Calculated properties

Q: What does r²SCAN+rVV10 give for Sc$_{3}$SiS$_{2}$ (Immm, #71)?
A: The particle elongation (Gibbs–Wulff construction) is 1.02, the flatness of the equilibrium crystal habit is 1.008, the average surface energy γ$_{avg}$ of the Wulff particle is 0.92 J/m2, the 5 nm particle formation energy is -1.575 eV atom⁻¹ and the equilibrium morphology sphericity is 0.82.

Q: What does r²SCAN+rVV10 give for Rb$_{2}$Al$_{2}$Sb$_{3}$ (C2/m, #12)?
A: The particle elongation (Gibbs–Wulff construction) is 1.03, the flatness of the equilibrium crystal habit is 1.28, the fraction of the Wulff shape covered by the predominant {hkl} family is 32 %, the average surface energy γ$_{avg}$ of the Wulff particle is 0.344 J/m2, the 5 nm particle formation energy is -0.306 eV atom⁻¹ and the equilibrium morphology sphericity is 0.92.